Computed values

Hf + W system (two neutral atoms in free space), lowest state found, referenced to the free atoms by scalar-relativistic r²SCAN (remark: not checked against measurements) -> interaction energy (0.4 Å apart) 10120.4 eV, interaction energy (0.45 Å apart) 7052.2 eV, interaction energy (0.5 Å apart) 4960.6 eV, interaction energy (0.6 Å apart) 2519.1 eV, interaction energy (0.7 Å apart) 1345.4 eV, interaction energy (0.8 Å apart) 755.2 eV
an isolated pair of neutral Si and Br atoms, lowest electronic state found, relative to the separate atoms by scalar-relativistic Hartree-Fock (remark: not checked against measurements) -> interaction energy (1.1 Å apart) 64.50 eV, interaction energy (1.2 Å apart) 43.06 eV, interaction energy (1.3 Å apart) 27.85 eV, interaction energy (1.4 Å apart) 17.27 eV, interaction energy (1.5 Å apart) 10.06 eV, interaction energy (1.6 Å apart) 5.226 eV
Si + Ba system (two neutral atoms in free space), lowest state found, referenced to the free atoms by scalar-relativistic PBE0 (remark: not checked against measurements) -> interaction energy (2 Å apart) 1.529 eV, interaction energy (2.2 Å apart) -0.236 eV, interaction energy (2.4 Å apart) -1.080 eV
O + In system (two neutral atoms in free space), lowest state found, referenced to the free atoms by scalar-relativistic PBE0 (remark: not checked against measurements) -> interaction energy (1.1 Å apart) 36.10 eV, interaction energy (1.2 Å apart) 20.55 eV, interaction energy (1.3 Å apart) 10.56 eV, interaction energy (1.4 Å apart) 4.310 eV, interaction energy (1.5 Å apart) 0.538 eV, interaction energy (1.6 Å apart) -1.630 eV